DFT results

1. Ti5In3 (P63/mcm), neutral N interstitial, 32-atom cell, In-rich: DFT (PBEsol) ΔEf -4.54 eV